Calculations on chalcopyrite magnesium germanium phosphide with rMS-RPBEl yield an E_f of -0.34 eV atom⁻¹.